{"formula": "PtGeSe4", "sg": "C2/m, No. 12", "xc": "r²SCAN+rVV10", "second-order elastic constant C11 [GPa]": 38.5, "second-order elastic constant C12 [GPa]": 20.1, "second-order elastic constant C13 [GPa]": 19.2, "second-order elastic constant C22 [GPa]": 147, "second-order elastic constant C23 [GPa]": 41.1, "second-order elastic constant C33 [GPa]": 153}
{"formula": "SbNS", "sg": "P2_1/c, No. 14", "xc": "r²SCAN+rVV10", "second-order elastic constant C46 [GPa]": -1.1}
{"formula": "CdSO4", "sg": "Cmcm, No. 63", "xc": "r2SCAN meta-GGA", "second-order elastic constant C11 [GPa]": 155, "second-order elastic constant C12 [GPa]": 39.8, "second-order elastic constant C13 [GPa]": 69.4, "second-order elastic constant C22 [GPa]": 72.4, "second-order elastic constant C23 [GPa]": 33.8, "second-order elastic constant C33 [GPa]": 99.7}
{"formula": "Se3S2", "sg": "Cc, No. 9", "xc": "r²SCAN+rVV10", "second-order elastic constant C11 [GPa]": 16.0, "second-order elastic constant C12 [GPa]": 6.0, "second-order elastic constant C13 [GPa]": 10.6, "second-order elastic constant C22 [GPa]": 7.3, "second-order elastic constant C23 [GPa]": 1.3, "second-order elastic constant C33 [GPa]": 22.5}